DFT results

ωB97M-V//ωB97X-D3(BJ) predicts that gaseous GeMe3(OiPr) (name: isopropoxytrimethylgermane) (remark: not checked against measurements) has a vertical ionization energy of 9.13 eV and an adiabatic ionization energy of 8.67 eV.

r2SCAN predicts that an O atom (bonded to 2 Ga and 2 Zn; to 2 Ga and 1 Zn without the defect; 2.86 Å from the defect) at an O vacancy (charge 0; the missing O was bonded to 1 In, 1 Ga and 2 Zn; nearest metals Ga at 1.4 Å, Zn at 1.4 Å, In at 2.5 Å, Zn at 2.7 Å and Zn at 3.4 Å) in amorphous In-Ga-Zn oxide (In:Ga:Zn = 1:3:2) (remark: such values missed their lab check; a learned potential made the glass) has a quadrupole coupling C_Q of ¹⁷O of 4.26 MHz and a field-gradient asymmetry η of 0.36.

HSE06 on r2SCAN geometries predicts that a Ga atom (bonded to 4 O; 3.86 Å from the defect) at an O vacancy holding one H (charge -1; as H on metal; the missing O was bonded to 3 In and 1 Ga; nearest metals Ga at 1.4 Å, In at 2.0 Å, In at 2.5 Å, In at 3.6 Å and Ga at 3.9 Å) in amorphous indium gallium zinc oxide with an atomic ratio of In:Ga:Zn = 3:1:1 (remark: such values missed their lab check; a learned potential made the glass; metals trap two of the electrons, and in HSE06 such forms are almost never as stable as charge +1) has a quadrupole coupling C_Q of ⁷¹Ga of 9.7 MHz.

PBE0-D3(BJ)//ωB97X-D3(BJ) predicts that the gas-phase dissociative ionization e⁻ + CuH(vtms) → Cu(vtms) + H⁺ + 2 e⁻ (vtms: vinyltrimethylsilane) (remark: not checked against measurements) has a thermochemical threshold energy at 0 K of 17.04 eV.

PBEsol on r2SCAN+rVV10 geometries gives a short-circuited Ir(111)/Hf0.5Zr0.5O2(111)/Ir(111) capacitor with the film in the ferroelectric Pca2_1 phase (8 cation planes in the ordered alloy film, lattice mismatch taken up by straining the fcc iridium, sharp-interface monodomain model, polarization relative to the cubic fluorite parent) (remark: the same calculation in HSE06 missed its lab check) an electron barrier (interface that the polarization points away from) of 1.86 eV, an electron barrier (interface that the polarization points toward) of 1.98 eV, a hole barrier (interface that the polarization points away from) of 2.16 eV and a hole barrier (interface that the polarization points toward) of 2.04 eV.

HSE06 on r2SCAN geometries predicts that a Ga atom (bonded to 4 O; to 5 O without the defect; 2.99 Å from the defect) at an O vacancy holding two H (charge +2; as one H on metal and a hydroxyl; the missing O was bonded to 3 Ga; nearest metals Ga at 1.6 Å, Ga at 2.0 Å, Ga at 2.7 Å, Ga at 3.4 Å and Ga at 3.4 Å) in amorphous ternary oxide containing gallium and zinc in a mole ratio of 2 to 1 (remark: such values missed their lab check; a learned potential made the glass; includes a lasting rearrangement of the glass; the sign means little, as η is near 1) has a quadrupole coupling C_Q of ⁷¹Ga of -16.3 MHz.

PW6B95-D3(BJ)//ωB97X-D3(BJ) gives the oxidative addition reaction MoBr4 + H2 → MoH2Br4 in the gas phase (remark: the same calculation in ωB97M-V missed its lab check on activation energies; part of the path wasn't followed, so the barrier may be higher) a transition-state enthalpy at 298 K (relative to the separated reactants, singlet path) of 172.8 kJ/mol.

r2SCAN predicts that off-center substitutional N at the Al site in OsAl in Pm-3m has a relaxation volume (216-site supercell) of -1.4 Å³, a distance from the defect atom to the nearest Al atom of 1.94 Å, a displacement of the N defect atom from the center of its site of 1.37 Å and a Bader charge of the N defect atom of -1.35 e.

HISS predicts that nitrogen incorporated in place of oxygen in an amorphous In-Ga-O network (In-to-Ga ratio of 3 to 1) (O site, originally CN = 4 with r(O–In) = 2.15, 2.16, 2.17, 2.21 Å) (remark: a learned potential made the glass; not checked against measurements, and a related check on crystals missed; one site in one model) has a reaction energy of filling the O vacancy (negative if favourable) (from ½N2, charge 0 when empty and -1 when filled, Fermi level at the conduction band minimum) of -0.89 eV and a reaction energy of filling the O vacancy (negative if favourable) (from ½N2, charge +2 when empty and -1 when filled, Fermi level at the conduction band minimum) of -1.51 eV.

LDA gives an SnS-type monolayer of SnSe (at +4% strain along the zigzag axis with the other axis held, relaxed from a polar start) (remark: not checked against measurements; the polar form is unstable; another form is lower than the polar one) a 2D stress along the armchair axis (positive if tensile) of 0.95 N/m and a 2D stress along the zigzag axis (positive if tensile) of 1.96 N/m.

PBEsol gives Re3As7 in Im-3m (r2SCAN structure) a product ρλ of resistivity and mean free path (constant mean free path) of 27.5 ×10⁻¹⁶ Ω m².

ωB97X-D3(BJ) predicts that gaseous Mo(CO)2⁺ (sextet, cation of: dicarbonylmolybdenum) has a zero-point energy of 0.394 eV, a lowest harmonic wavenumber of 40 cm-1 and a highest harmonic wavenumber of 2322 cm-1.